Calculations on the reaction N-Zr(NEtMe)3* + N2H4 → N-Zr(NEtMe)2(NHNH2)* + HNEtMe (co-reactant's ligand exchange; following N-H* + Zr(NEtMe)4 → N-Zr(NEtMe)3* + HNEtMe; the grafted Zr is bonded to one NH and one NH2 of the surface) on β-phase Si3N4(0001) at coverages of 6.0 NH2 nm⁻² and 6.0 NH nm⁻² (cell area 1.50 nm²) with HSE06-D3(BJ)//r2SCAN+rVV10 yield a theoretical HOMO–LUMO gap of the thin slab before reaction (including surface states) of 3.86 eV, a pre-reaction HOMO level of the slab relative to E_vac of -4.83 eV, a slab ε_LUMO referenced to the vacuum level (before reaction) of -0.97 eV, a theoretical gap between the highest occupied and lowest unoccupied levels of the thin slab at the transition state (surface states included) of 3.87 eV, a theoretical energy gap of the reacted thin slab including surface states once any gaseous product has left of 3.88 eV and an E_HOMO (slab, vs. vacuum, after reaction, any gas product removed) of -4.93 eV.

Calculations on the etch step (*O)SiF3 + HF(g) → *OH + SiF4(g) (HF breaking the last Si-O back bond; once the site has reacted with 2 HF) on SiO2 (amorphous, F coverage 4.1 nm⁻²) (surface Si with pre-reaction bonds to F of 1.56, 1.57 and 1.57 Å and to O of 1.60 Å, of which the 1.60 Å one breaks, lateral cell area 1.45 nm²) with r2SCAN+rVV10 (remark: one edge is a state of the slab's back; one patch of a glass that a learned potential made; one site of one small amorphous model; the surface is metastable, as it has a lower form) yield a theoretical HOMO–LUMO gap of the thin slab before the step, including surface states of 6.56 eV, a theoretical gap between the highest occupied and lowest unoccupied levels of the thin slab at the TS, including surface states of 6.55 eV and a theoretical thin-slab E_gap incl. surface states after reaction and desorption of any volatile product of 6.50 eV.

Calculations on the etch step (*Si)2(*SiI)SiI + H(g) → Si-H-Si, with the radical bridging the two atoms whose bond has parted (H• breaking the Si-Si back bond) on Si(100)-2×1 with the dangling bond of every dimer atom saturated by one I (cell area 1.18 nm²) with HSE06-D3(BJ)//r2SCAN+rVV10 (remark: includes the strain of a crowded layer; its k-points omit Γ, so the gap may be too wide) yield a theoretical HOMO–LUMO gap of the thin slab before the step, including surface states of 1.85 eV, an E_HOMO (slab, before reaction, vs. vacuum) of -5.84 eV, a position of the slab's lowest empty level prior to reaction, with the vacuum level set to zero of -3.99 eV, a theoretical thin-slab E_gap incl. surface states after reaction and desorption of any volatile product of 0.66 eV, a vacuum-aligned highest occupied level of the product slab, free of gaseous products of -4.75 eV and a lowest unoccupied energy level of the slab relative to vacuum after the reaction step and removal of any gaseous product of -4.09 eV.

Calculations on the reaction O-H* + O-SiH3* → (O)2SiH2* + H2 (later ligand exchange; following O-H* + SiH3(NiPr2) → O-SiH3* + HNiPr2; the grafted Si is bonded to two O of the surface) on monoclinic HfO2(-111) hydroxylated to 2.3 terminal OH/nm² and 2.3 bridging OH/nm² (cell area 1.31 nm²) with HSE06-D3(BJ)//r2SCAN+rVV10 (remark: the saddle covers only a later part of the step) yield a theoretical gap between the highest occupied and lowest unoccupied levels of the thin slab at the transition state (surface states included) of 5.56 eV.

With r2SCAN+rVV10, we obtain for the reaction SnH2* → Sn* + H2(g) (elimination from an adsorbed fragment; the group's H leaves with one of its own H atoms) bridging the two atoms of one dimer (Ge and Ge) on otherwise H-covered Si(001)-2×1, with its top layer of Ge (cell area 2.36 nm²) (remark: its k-points omit Γ, so the gap may be too wide) a theoretical HOMO–LUMO gap of the thin slab before reaction (including surface states) of 1.88 eV and a theoretical energy gap of the reacted thin slab including surface states once any gaseous product has left of 0.98 eV.

With HSE06-D3(BJ)//r2SCAN+rVV10, we obtain for the etch step (*Ge)2(*GeH)Ge(OH) + HCl(g) → (*Ge)(*GeH)GeCl(OH) + *GeH (HCl breaking the Ge-Ge back bond) on Ge(100)-(2×1) saturated with coadsorbed OH and H (one of each per dimer, OH in a same-side arrangement along the row) (the Ge atom with initial neighbours O 1.80 Å, Ge 2.44 Å, Ge 2.45 Å, Ge 2.52 Å, cleaving its 2.45 Å bond, 1.28 nm² slab cell) (remark: its k-points omit Γ, so the gap may be too wide; the saddle covers only a later part of the step) a theoretical gap between the highest occupied and lowest unoccupied levels of the thin slab at the TS, including surface states of 1.67 eV.